Calculations on Sn2Ge2Se3Te (P4/mmm) with r2SCAN meta-GGA yield a formation energy per atom of -0.19 eV/atom.
Calculations on alpha-titanium (P6₃/mmc) (+1.5% uniaxial strain along [1-100]) with GFN1-xTB (tight binding) yield a wavenumber of the lowest-lying optical phonon at the Brillouin zone centre (negative if imaginary) of 152.1 1/cm.
Calculations on GeSi3O8 (P2/m) (-2.4% uniaxial strain along [100]) with DFT (PBE) yield a calculated band gap of 3.81 eV.
With DFT (PBE), we obtain for CuC6 (P6/mmm) a D(E) averaged from about 0.2 eV below to about 0.2 eV above E_F of 0.288 states/eV per atom.
Calculations on Zn₂TeS (P4̄m2) with PET-OMat-S (machine-learned potential) yield a volume of 24.7 Å³/atom.
Calculations on Y₂GaAlN₄ (Imma) (Imma order with 46% unlike pairs) with MACE-MPA-0+D3(BJ) (machine-learned potential) yield a volume of 11.5 Å³/atom.
With r2SCAN meta-GGA, we obtain for Mg3Zn4S2Se5 (R3m) a calculated band gap of 2.00 eV.
With GLLB-SC, we obtain for Ga3P2N (Cc) a direction-averaged hole mass m_h (harmonic mean) of 0.352 mₑ.
With DFT (PBEsol), we obtain for FeB-type YNi (+1.6% biaxial strain in the (001) plane) a D(E) averaged from about 0.2 eV below to about 0.2 eV above E_F of 0.748 states/eV per atom, a total energy per atom referenced to zero strain of 3.294 meV atom⁻¹ and an average of the two in-plane principal stresses (tension taken as positive) of 1.657 GPa.
With DFT (PBE), we obtain for SnGeSi (Cm) (-1.6% biaxial strain in the (001) plane) a volume of 25.7 Å³/atom.
With DFT (PBE), we obtain for LiPSe₂ (Cm) a D_calc of 3.896 g/cm³, an average nearest-neighbour interatomic distance of 2.373 Å, an a of 5.438 Å, a lattice parameter b of 5.333 Å, a lattice constant c of 5.776 Å and a conventional-cell β of 94.66 °.
With DFT (PBEsol), we obtain for TiTaSi₄ (F222) (+4.5% uniaxial strain along [100], other dimensions held) a D(E) averaged from about 0.2 eV below to about 0.2 eV above E_F of 0.263 states/eV per atom, a total energy per atom referenced to zero strain of 30.70 meV atom⁻¹ and a uniaxial stress σ (positive in tension) of 14.69 GPa.